Computed values

* M-phase (P21/c) ZrO2 (100) film with 6 layers of metal ions and vacuum on both sides, with 3 H2O taken up on each face per 28 Å² cell: r2SCAN on r2SCAN+rVV10 geometries (remark: not checked against measurements) energy relative to the bulk monoclinic (P21/c) phase and free H2O at 0 K -124.6 meV per cation
* free-standing (101) slab of tetragonal (P42/nmc) Hf0.5Zr0.5O2 with 3 cation layers, indexed on a 3.6 × 3.6 × 5.2 Å cell, Hf and Zr in alternate planes, with 4 H2O taken up on each face per 45 Å² cell: one-shot HSE06 on r2SCAN+rVV10 orbitals and geometries (remark: not checked against measurements; it may have no barrier to the lower form; only metastable) energy relative to the bulk monoclinic (P21/c) phase and free H2O at 0 K 37.1 meV per cation
* free-standing (101) slab of tetragonal (P42/nmc) HfO2 with 5 cation layers, indexed on a 3.6 × 3.6 × 5.2 Å cell, with 2 H2O taken up on each face per 45 Å² cell: r2SCAN+rVV10 (remark: not checked against measurements; it may have no barrier to the lower form; only metastable) energy relative to the bulk monoclinic (P21/c) phase and free H2O at 0 K 241.4 meV per cation, energy above the lowest structure found for this film 18 meV per cation